Simulation summary

formula & symmetry & method & slope of ω(P) for the highest-energy phonon [cm-1/GPa] & Grüneisen parameter γi of the highest-wavenumber mode & minimum of −∂ln ωi/∂ln V over modes with ωi ≥ 50 cm-1 & elastic bulk modulus [GPa] \\
\hline
rhombohedral ordered Mg0.5Zn0.5O & R-3m & r²SCAN & 3.8 & 1.21 & 1.21 & 179 \\
Ti2Ge3Si & Pmma & r²SCAN & 3.5 & 1.36 & 1.15 & 117 \\
rhombohedral RhCaSr3O6 & R-3c & r²SCAN & 4.9 & 0.94 & 0.65 & 112 \\
BeSnAsP & Cc & r²SCAN & 13.9 & 1.82 & -0.6 & 73 \\
hexagonal CuScSi & P-62m & r²SCAN & 5.0 & 1.58 & 1.07 & 120 \\
monoclinic NiC2O4 & P21/c & r²SCAN+U & 2.6 & 0.09 & -0.25 & 57 \\
monoclinic VSnO2 & C2/m & r²SCAN+U & 4.3 & 1.03 & -2.1 & 137 \\
tetragonal Cu3TmBa2O6 & P4/mmm & r²SCAN & 7.0 & 1.05 & 0.63 & 96 \\
M'-YTaO4 & P2/c & r²SCAN & 3.2 & 0.59 & -0.72 & 150 \\
tetragonal ZnIr5Mg2B2 & P4/mbm & r²SCAN & 4.5 & 1.77 & 1.1 & 227 \\
cubic Bi5Y3O12 & I-43m & r²SCAN & 4.4 & 0.48 & 0.46 & 70 \\
monoclinic SrVO6P & P21/c & r²SCAN & 7.1 & 0.49 & -2.2 & 79 \\
Co3Al3Si & R-3m & r²SCAN & 4.4 & 1.71 & -0.6 & 172 \\
L10 NiCo & - & r²SCAN & 2.7 & 2.20 & 2.09 & 222 \\
orthorhombic AlYGeO5 & Pbam & r²SCAN & 6.1 & 1.34 & 0.28 & 196 \\
tetragonal ordered Hg0.5Cd0.5Te & P-4m2 & r²SCAN+rVV10 & 6.9 & 2.00 & 1.5 & 43 \\